Computed values

Within hybrid DFT (HSE06), NiPtAs2 (P-3m1) is found to have a bulk modulus of 155 GPa.
orthorhombic NbTa2AsN2 (No. 38) was studied in HSE12s, where its bulk modulus equals 288 GPa.